DFT results

Q: What does r2SCAN give for BaPtO3 (P63cm)?
A: The density is 8.15 g/cm³, the energy above competing phases is -73 meV/atom and the cohesive energy is 4.99 eV/atom.